Computed values

TASK gives Y2O2(CO3) (Cmcm) a theoretical offset of the lowest direct gap above the band gap from the TASK meta-GGA of 0.01 eV.
r2SCAN gives a Ni_{i} center in Hg2SnSiP4 (I-4, tetragonal) an interstitial nickel binding energy of -0.88 eV, a volume change on inserting one Ni atom of 8.1 Å^3 and a ΔM_tot of the cell on adding one Ni atom of 0.00 Bohr magnetons.
r²SCAN+rVV10 gives the (100) facet of Tb4SnSe3 (terbium tin selenide) (I4/mmm, tetragonal) a work function φ of 3.14 eV.
r²SCAN+rVV10 gives Zn2GaPN4 (Pmn2_1, orthorhombic) a crystal density of 5.65 g cm⁻³, an energy above the convex hull of competing phases of 24 meV per atom and a cohesive energy of 4.27 eV/atom.
band alignment in G0W0 (on r²SCAN's bands) predicts that the zinc aluminate spinel(100) surface (Fd-3m, cubic) has a G0W0 ionization potential of 8.39 eV and an EA (G0W0, most stable surface) of 1.13 eV.
an optimally tuned hybrid (PBE-based) gives BaBi2F8 (barium bismuth fluoride) (C2/m, monoclinic) a short-range HFX fraction α_SR (tuned) of 36.5 % and a spread Ω of the Wannier function used in the optimal tuning of 0.70 Å².
r2SCAN predicts that the (111) surface of Nb3Ni3Ga2 (Cmcm) (no spin) has a specific surface energy of 2.19 J/m².
r2SCAN predicts that the Ti-Ta-V compound Ti4TaV (C2/m, monoclinic) has a crystal density of 6.84 g cm⁻³, an energy above the convex hull of competing phases of 78 meV per atom, a cohesive energy of 5.18 eV/atom and a DOS at the Fermi level of 1.17 per eV per atom.
r²SCAN+rVV10 predicts that the (110) surface of Hg2InBr (Cmcm) has a specific surface energy of 0.33 J/m².
r2SCAN predicts that Ca3Ni4Si4N3 (I4/mmm, tetragonal) has an E_form of the lowest-energy stoichiometric antisite pair of 2.72 eV.
the study of adsorption in BEEF-vdW (on RPBE's structures) gives the (111) surface of FeIr3 (Pm-3m) a standard deviation of the hydrogen adsorption energy over the BEEF-vdW ensemble of 0.09 eV, a standard deviation of the oxygen adsorption energy over the BEEF-vdW ensemble of 0.15 eV and a Bayesian error estimate (BEEF-vdW) for the difference in hydrogen and oxygen adsorption energies of 0.12 eV.
r²SCAN+rVV10 predicts that Li2Rh2C (lithium rhodium carbide) (P4/mmm, tetragonal) has a compression modulus of 127 GPa.
r2SCAN gives Ru16AlSi15 (ruthenium aluminum silicide) (Fm-3m, cubic) a crystal density of 8.65 g cm⁻³, an energy above the convex hull of competing phases of 3 meV per atom, a cohesive energy of 6.12 eV/atom and a DOS at the Fermi level of 0.13 per eV per atom.
r2SCAN gives Cs2MgF4 (cesium magnesium fluoride) (I4/mmm, tetragonal) (anion: F) a reaction energy for hydrolysis to HF of 0.45 eV per H₂O.
r2SCAN predicts that La4Ti5Te3O24 (P1, triclinic) has a volume of 13.4 Å³ per atom.
RPBE gives the (0001) facet of Zr-Cu-Cd compound ZrCu8Cd3 (R3m, rhombohedral) a RPBE-calculated hydrogen adsorption energy ΔE_H* of -0.435 eV, an E_ads of CO (RPBE) of -0.74 eV and a RPBE adsorption energy of H relative to that of CO of 0.31 eV.
r2SCAN predicts that Pr3Ni6Si2 (praseodymium nickel silicide) (Im-3m, cubic) has a volume of 16.2 Å³ per atom.
r2SCAN predicts that the Ti2FeRu2Rh3B2(230) surface (Pbam, orthorhombic) has a specific surface energy of 2.72 J/m².
r2SCAN gives Sr2GeS4 (Ama2, orthorhombic) a position of the hole polaron level relative to the valence band edge of 1.20 eV and a self-trapping energy of the hole polaron of 0.32 eV.
r²SCAN+rVV10 gives a Se_{i} center in BiIn4Te3 (bismuth indium telluride) (I4/mmm, tetragonal) a volume change on inserting one Se atom of 48.5 Å^3 and a ΔM_tot of the cell on adding one Se atom of 0.00 Bohr magnetons.
HSE06 with spin-orbit coupling gives A15 Nb3Te a HSE06 band gap reduction due to spin-orbit coupling of 0.00 eV.
r2SCAN gives Cu2SiO3 (P2_12_12_1, orthorhombic) a crystal density of 5.19 g cm⁻³, an energy above the convex hull of competing phases of 167 meV per atom and a cohesive energy of 5.08 eV/atom.
r2SCAN predicts that a H_{i} center in Zr2V2C3 (zirconium vanadium carbide) (C2/m, monoclinic) has an interstitial hydrogen binding energy of 0.56 eV, a volume change on inserting one H atom of 1.1 Å^3 and a ΔM_tot of the cell on adding one H atom of 0.00 Bohr magnetons.
HSE06 gives Zn3Ni36RhO40 (zinc nickel rhodium oxide) (P-1, triclinic) a theoretical band gap of 2.44 eV.
As measured, CdIn2O4 (Fd-3m) has a density of 6.92 g/cm³ (spinel, powder). r²SCAN+rVV10 predicts that spinel cadmium indate (Fd-3m, cubic) has a crystal density of 6.99 g cm⁻³, an energy above the convex hull of competing phases of -8 meV per atom and a cohesive energy of 4.30 eV/atom.
r2SCAN gives the Zr-Pd-Ag compound Zr2Pd2Ag (I4/mmm, tetragonal) a formation enthalpy of -0.51 eV/atom.
r2SCAN gives Ti6O (titanium oxide) (P-31m, trigonal) a shear modulus of 69 GPa and a Young's modulus E of 179 GPa.
r²SCAN+U gives the (01-1) surface of LiCrMo2O8 (P-1) an ionization energy of 7.73 eV.
r2SCAN predicts that Sr2BN2I (P2_1/m, monoclinic) has a theoretical band gap of 3.03 eV.
As measured, MgWO4 (P2/c) has a static permittivity of 18 (298 K, component eps11, 5-500 kHz). r²SCAN+U predicts that wolframite-type magnesium tungsten oxide (P2/c, monoclinic) has a low-frequency dielectric constant of 13.3.
r2SCAN predicts that GeSi2As3 (C2/m) has a compression modulus of 24 GPa.
r2SCAN predicts that the ordered Ga0.875Al0.125As(331) surface (F-43m, cubic) (remark: may be polar) has a specific surface energy of 0.93 J/m².